Simulation summary

With rev-vdW-DF2, we obtain for HNEt2 adsorbed on bare cubic TaN(100), distorted (coverage 0.65 per nm², intact) (remark: the thin slab distorts; the surface is metastable, as it has a lower form) a shortest bond from adsorbate N to surface Ta of 2.37 Å.

Calculations on an O atom (bonded to 1 In, 1 Ga and 1 Zn; 2.94 Å from the defect) at interstitial H (charge -1; as H on metal; nearest metals Zn at 1.7 Å, In at 1.9 Å, Zn at 2.7 Å, Ga at 2.9 Å and Zn at 3.4 Å) in amorphous In-Ga-Zn-O (In:Ga:Zn = 1:1:2) with DFT-r2SCAN (remark: such values missed their lab check; a learned potential made the glass; usually not the lowest form at this charge; includes a lasting rearrangement of the glass; the sign means little, as η is near 1) yield a quadrupole coupling C_Q of ¹⁷O of -3.41 MHz and a field-gradient asymmetry η of 0.95.

With r²SCAN+rVV10, we obtain for HexSH adsorbed on α-cristobalite SiO2(101) with 2.4 OSiMe3 and 2.4 OH per nm² (adsorbed without dissociation, 0.61/nm²) (remark: one of several forms of this termination) a net Bader charge on the adsorbate of 0.04 e and a vacuum level shift on adsorption of -0.25 eV.

Calculations on the reaction SiI2* → SiI* + I* on Si-terminated Mo3Si(110) with optB88-vdW//rev-vdW-DF2 (remark: not checked against measurements) yield a reaction energy (each species adsorbed separately) of 0.04 eV.

Calculations on the aqueous cleavage of the Si-O bond of Si(OSiH3)F2-OSiH3 (a cluster model of SiO2) by HF with acetic acid (3 further explicit waters, etchant at 1 mol/L, its parts already together, associative path) with LC-ωPBE-D3(BJ)/SMD//B3LYP-D4 (remark: this method missed its lab check; in ωB97M-V/SMD it lies below a neighboring minimum, so is no barrier from that side) yield a Gibbs energy of the second transition state relative to the separated reactants (Si-O breaks and H transfer, 25 °C) of 41.3 kJ/mol.

With harmonic transition-state theory on r²SCAN+rVV10//rev-vdW-DF2, we obtain for AlH3F* + TiF3* -> TiHF3* + AlH2F* on Al-terminated Al3Ti (110) (remark: the same calculation in rev-vdW-DF2 missed its lab check on barriers; may include the slab's own magnetism) a log10 of the forward rate constant in s⁻¹ (200 °C, per site at unit coverages) of 8.5, a log10 of the forward rate constant in s⁻¹ (300 °C, per site at unit coverages) of 9.2 and a log10 of the forward rate constant in s⁻¹ (400 °C, per site at unit coverages) of 9.7.

Calculations on the reaction SiMe3Cl → SiC3H9* + Cl* (SiMe3Cl = chlorotrimethylsilane) on amorphous Al2O3 with 7.2 OH/nm² (slab cell with a surface area of 1.11 nm²) with HSE06-D3(BJ)//r²SCAN+rVV10 (remark: r2SCAN+rVV10 missed its lab check on barriers; one patch of a glass that a learned potential made; the slab has a lower form) yield an activation barrier (from the adsorbed state) of 0.82 eV and a transition-state energy (relative to the separated reactants) of -0.03 eV.

With DFT-r2SCAN, we obtain for an O atom (bonded to 1 In, 1 Ga and 1 Zn; 3.31 Å from the defect) at an O vacancy (charge +2; the missing O was bonded to 2 In and 2 Zn; nearest metals In at 2.2 Å, In at 2.3 Å, Zn at 2.4 Å, Zn at 2.8 Å and Zn at 3.0 Å) in amorphous In-Ga-Zn-O (In:Ga:Zn = 3:1:1) (remark: not checked against measurements; a learned potential made the glass; without the cell's charged background, about 0.2 eV higher per unit of positive charge; with the core hole its sign may differ) an initial-state O 1s binding-energy shift (relative to its element's mean in the defect-free film) of 0.35 eV and an initial-state O 1s binding-energy shift (relative to the same atom without the defect) of 0.12 eV.

With DFT (LDA), we obtain for t-phase (P42/nmc) Hf0.5Zr0.5O2 with Al dopants on 6.25% of cation sites and both compensating (1.56%) and uncompensated (1.56%) vacancies on the O sublattice (stress-free, Hf15Zr15Al2O62 SQS supercell, one configuration) (remark: the same calculation in r2SCAN+rVV10 missed its lab check) an energy relative to the polar Pca21 phase of 13.7 meV per formula unit.

Calculations on *BH2OC(CF3)(CHC(CF3)(O)) dissociation to *hfac + *BH2 on Ir(211) (hfac: hexafluoroacetylacetonate) with rev-vdW-DF2 (remark: not checked against measurements; a bond is so stretched that an adsorbate may be little more than its pieces) yield a reaction energy (each species adsorbed separately) of -0.20 eV.

With rev-vdW-DF2, we obtain for the reaction Ru(cymene)(chd)* → Ru(cyclo[C(CH(CH3)2)CHCHC(CH2)CHCH])(chd)* + H* on Ru(0001) precovered with 3.8 NH per nm² (1.59 nm² cell, chd: 1,3-cyclohexadiene, cymene: p-cymene) (remark: this method missed its lab check on clean surfaces' barriers) an activation barrier from the adsorbed reactant of 0.38 eV.

With r²SCAN+rVV10, we obtain for CO adsorbate on a hydroxylated monoclinic HfO2(-111) surface with terminal and bridging OH coverages of 2.3 and 2.3 per nm², respectively (adsorbed without dissociation, 0.76/nm²) a net Bader charge on the adsorbate of 0.00 e and a vacuum level shift on adsorption of -0.13 eV.